Simulation summary

r²SCAN+rVV10 with HSE06 band edges run on P2/c ScTaO4(11-1) on P21/m Zn3Mo2O9(101) finished: valence band offset of ScTaO₄ with respect to Zn₃Mo₂O₉ = -0.01 eV, conduction band offset of ScTaO₄ with respect to Zn₃Mo₂O₉ = 1.38 eV
r²SCAN+rVV10 run on LaTe (100) [Fm3̄m] with a Tb (0001) [P6₃/mmc] overlayer finished: work of separation = 1.45 J/m^2, shortest interfacial contact distance = 3.24 angstrom, work function of Tb minus that of LaTe = 0.57 eV
DFT-r2SCAN run on TiS/4H-SiC (0001̄) interface finished: interfacial energy = 1.28 J/m^2
DFT-r2SCAN run on VSn2 on 3C-SiC(110) finished: interfacial energy = 2.33 J/m^2
r²SCAN+rVV10 run on Sb₂Te₂Se (0001) [R3̄m] with a Ra (111) [Im3̄m] overlayer (remark: this method failed a lab check: work of separation) finished: work of separation = 0.80 J/m^2
r²SCAN+rVV10 run on Pt (001)/LaGaO₃ (120) stack finished: interfacial distance = 1.85 angstrom
dielectric-dependent PBE0 run on amorphous Nb₀.₆Zr₀.₄O₂.₃ on top of 4H-SiC (remark: a learned potential made the glass) finished: calculated electronic band gap of the insulating layer = 5.175 eV
r²SCAN+rVV10 with HSE06 band edges run on I-42d ZnGeP2(100) on Pnma CaMnO3(010) finished: valence band offset of ZnGeP₂ with respect to CaMnO₃ = 1.62 eV, conduction band offset of ZnGeP₂ with respect to CaMnO₃ = 1.58 eV
r²SCAN+rVV10 with HSE06 band edges run on LaCuO₂ (011̄2) [R3̄m]/AlInP₂ (100) [P4̄m2] [zincblende (110)] heterostructure finished: valence band offset of LaCuO₂ with respect to AlInP₂ = -0.86 eV, conduction band offset of LaCuO₂ with respect to AlInP₂ = 0.77 eV
r²SCAN+rVV10 run on MgTa₂O₆ (100) [P4₂/mnm] with a NbN (101̄0) [P6̄m2] overlayer finished: shortest interfacial contact distance = 2.07 angstrom, potential step due to the interface dipole = -0.55 eV
r²SCAN+rVV10 run on CaSb₂O₆ (112̄0) [P3̄1m] with a MgWO₄ (010) [P2/c] overlayer finished: work of separation = 1.38 J/m^2, shortest interfacial contact distance = 1.93 angstrom, potential step due to the interface dipole = -0.90 eV
r²SCAN+rVV10 run on SrMg₂Sb₂ (0001) [P3̄m1] with a Mo (110) [Im3̄m] overlayer (remark: this method failed a lab check: work of separation) finished: work of separation = 1.83 J/m^2
r²SCAN+rVV10 with HSE06 band edges run on PbTiO₃ (210) [P4mm]/GeTe (100) [Fm3̄m] heterostructure finished: valence band offset of PbTiO₃ with respect to GeTe = -2.51 eV, conduction band offset of PbTiO₃ with respect to GeTe = 0.06 eV
r²SCAN+rVV10 with HSE06 band edges run on Cr₃C (011) [Pnma] deposited on Sc₂Se₃ (001) [Fddd] (remark: this method failed a lab check: a barrier's change between two metals on one substrate) finished: φ_Bn = 0.25 eV, φ_Bp = 1.00 eV
r²SCAN+rVV10 run on Y (0001)/ZnTiO₃ (101̄4) stack (remark: this method failed its lab check) finished: work of separation = 3.05 J/m^2, work of adhesion W_ad (at most 2γ_metal) = 2.42 J/m^2, contact angle (CA) = 0 °
r²SCAN+rVV10 run on GaSe on PtSeTe finished: interface binding energy = 12.79 meV/Å², interlayer distance = 3.714 angstrom, interface dipole barrier = -0.01 eV